Within r2SCAN+SOC, Cd3Sn2Se2Te3 in C2/m (+1.5% biaxial strain in the (001) plane) is found to have a density of states within about 0.2 eV of the Fermi energy of 0.072 states/eV per atom.

Within LDA, Fe (iron) in #225 is found to have a density of states within about 0.2 eV of the Fermi energy of 1.614 states/eV per atom, an average Fermi velocity of 3.788 10⁵ m/s and a spin polarization near the Fermi level of -5.90 %.

WTi2Si2C5 in R3m (at 10 GPa) was studied in SCAN, where its density of states within about 0.2 eV of the Fermi energy equals 0.317 states/eV per atom.

Within AM05, WAs in P63/mmc is found to have a density of states within about 0.2 eV of the Fermi energy of 0.704 states/eV per atom.

η2-AlCu in #12 (+2.25% (001) biaxial strain, out-of-plane dimension fixed) was studied in TPSS, where its density of states within about 0.2 eV of the Fermi energy equals 0.216 states/eV per atom.

Within rev-vdW-DF2, MoSnSe4 in #44 is found to have a density of states within about 0.2 eV of the Fermi energy of 0.447 states/eV per atom, a spin polarization near the Fermi level of 9.91 % and a highest spin magnetic moment among all atomic sites of 0.894 μB.

Zr2AgNi3In2 in #115 (under uniaxial strain of -3% in the [001] direction) was studied in SOGGA11, where its density of states within about 0.2 eV of the Fermi energy equals 0.733 states/eV per atom and its uniaxial stress (+ tensile, − compressive) equals -1.650 GPa.

Ga2Sb2Se3Te3 in #44 (lattice fixed to that of Sc2Sb2Se3Te3) was studied in OFR2, where its density of states within about 0.2 eV of the Fermi energy equals 0.451 states/eV per atom.

Within r2SCAN, BaSbAs in #11 (under uniaxial strain of -1% in the [001] direction) (remark: doubtful) is found to have a density of states within about 0.2 eV of the Fermi energy of 0.292 states/eV per atom.

Within LDA, Ni7Si in #187 is found to have a density of states within about 0.2 eV of the Fermi energy of 1.540 states/eV per atom, a spin polarization near the Fermi level of -48.78 %, a Hill shear modulus of 89.12 GPa, an isotropic Young's modulus in the Voigt–Reuss–Hill (VRH) scheme of 239.7 GPa, a C11 of 397.7 GPa and a C12 of 205.4 GPa.

rock-salt lutetium bismuthide (under uniaxial strain of -1.5% in the [001] direction) was studied in WC, where its density of states within about 0.2 eV of the Fermi energy equals 0.152 states/eV per atom, its average Fermi velocity equals 7.683 10⁵ m/s, its strain energy per atom equals 3.327 meV per atom and its uniaxial stress (+ tensile, − compressive) equals -2.444 GPa.

inverse Heusler Mn2CoSi in F-43m was studied in r2SCAN (remark: doubtful), where its density of states within about 0.2 eV of the Fermi energy equals 0.455 states/eV per atom, its average Fermi velocity equals 2.638 10⁵ m/s, its spin polarization near the Fermi level equals 100 %, its Hill shear modulus equals 117.1 GPa, its isotropic Young's modulus in the Voigt–Reuss–Hill (VRH) scheme equals 284.3 GPa and its C11 equals 288.6 GPa.

Within rVV10, Hf3Te2 in #139 (under uniaxial strain of +2.25% in the [100] direction) is found to have a density of states within about 0.2 eV of the Fermi energy of 0.527 states/eV per atom, a strain energy per atom of 3.220 meV per atom and a uniaxial stress (+ tensile, − compressive) of 2.021 GPa.

Within HSE06, B20 chromium monogermanide in #198 (at p = 6 GPa) is found to have a density of states within about 0.2 eV of the Fermi energy of 0.275 states/eV per atom, a spin polarization near the Fermi level of -99.94 % and a highest spin magnetic moment among all atomic sites of 2.177 μB.

Within r2SCAN+rVV10, NbV4Ni in F-43m is found to have a density of states within about 0.2 eV of the Fermi energy of 1.347 states/eV per atom.

Within r2SCAN, V3Mo5 in #229 is found to have a density of states within about 0.2 eV of the Fermi energy of 0.522 states/eV per atom, a Hill shear modulus of 89.26 GPa, an isotropic Young's modulus in the Voigt–Reuss–Hill (VRH) scheme of 239.1 GPa, a C11 of 436.4 GPa, a C12 of 153.9 GPa and a C44 of 65.07 GPa.